## rhombohedral YOH (R-3m)
r²SCAN+D3(BJ) results
wavenumber of the lowest-lying optical phonon at the Brillouin zone centre (negative if imaginary): 133.6 cm-1
mean high-frequency relative permittivity: 4.342
static refractive index n(0) averaged over directions: 2.084
double refraction (n_e − n_o): -0.056

## hexagonal Nb4B2SnTe (P-6m2)
r²SCAN results
wavenumber of the lowest-lying optical phonon at the Brillouin zone centre (negative if imaginary): 88.11 cm-1

## orthorhombic In5GaP4Sb2 (C222), +1% strain along the [010] axis, no transverse cell relaxation
HSE06 results
wavenumber of the lowest-lying optical phonon at the Brillouin zone centre (negative if imaginary): 49.78 cm-1

## Ta3Pt4Cu (Pmmm), on the lattice of Ta3Ru4Cu
r²SCAN results
wavenumber of the lowest-lying optical phonon at the Brillouin zone centre (negative if imaginary): -119.4 cm-1